First-principles data

- α-quartz SiO₂(10-10) slab with vicinal silanols at 7.6 per nm², band of the symmetric Si-C stretch of CH3 bonded to Si (mixed with the symmetric Si-O stretch of O bonded to two Si; one mode per cell) at the reacting site after the step O-H* + SiMe3(NMe2) → O-SiMe3* + HNMe2, cell area 1.3 nm²: r2SCAN+rVV10 (remark: such values missed their lab check in r2SCAN+rVV10; the product may have lower forms; less sure, as it couples to atoms that were held) harmonic frequency 599 1/cm, harmonic frequency of the deuterated isotopologue (D replacing H) 549 1/cm